{"formula": "isolated Ga⁰–Pb⁰ atom pair", "case": "lowest-energy state found, classical scattering from the repulsive branch, as a function of c.m. collision energy", "xc": "scalar-relativistic LDA", "remark": "not checked against measurements", "momentum-transfer cross section at 100 eV [Å²]": 4.80, "momentum-transfer cross section at 300 eV [Å²]": 3.15, "momentum-transfer cross section at 1000 eV [Å²]": 1.79, "momentum-transfer cross section at 3000 eV [Å²]": 0.989}
{"formula": "InGaZnO4 in a low-density amorphous state at 4.75 g/cm³", "case": "Ga atom (with a share of the trapped electrons; neighbours O at 1.94, 1.97 and 1.98 Å; nearest metal Zn at 2.55 Å; 1.5 Å from the defect) at an O vacancy (charge 0; the missing O was bonded to 1 Ga and 2 Zn; nearest metals Ga at 1.5 Å, Zn at 1.7 Å, Zn at 2.8 Å, In at 3.1 Å and Ga at 3.6 Å)", "xc": "DFT (r2SCAN)", "remark": "a learned potential made the glass", "defect-induced increase in the s-electron population of the atom's sphere": 0.13}